Calculated properties

B2GP-PLYP-D3(BJ)//ωB97X-D3(BJ) run on gaseous TiCl2(NH3)⁻, doublet, anion of: amminedichlorotitanium (remark: a ground state's spin is unsure) finished: electronic energy of the quartet relative to the doublet = 0.11 eV